## Sc4Co5RhSn4 (space group Pm)
GGA-PBEsol results
average volume per atom: 16.2 Å³/atom

## Ge9C (space group R3m)
GGA-PBEsol results
average volume per atom: 20.7 Å³/atom